Y3InGaN5 in R3m; SevenNet-l3i5 (machine-learned potential); modulus of rigidity (Hill average) 67.64 GPa; isotropic Young's modulus in the Voigt–Reuss–Hill (VRH) scheme 180.4 GPa; elastic modulus C11 288.0 GPa; elastic modulus C12 155.3 GPa; elastic modulus C13 108.2 GPa; elastic modulus C33 304.9 GPa
Na2NbSbO6 in R-3, ordered, space group R-3, 0% unlike pairs; HSE06@PBE; calculated band gap 4.54 eV
Li2ZrMoO6 in R3, pressurized to 2.5 GPa; DFT-PBE; V/N 10.8 Å^3/atom
MgZn3O4 in Cm, +4.5% isotropic strain within the (001) plane; rigid-ion Morse (force field); E(ε) − E(0) 22.00 meV/atom; average in-plane stress (σxx + σyy)/2 (tensile > 0) 6.491 GPa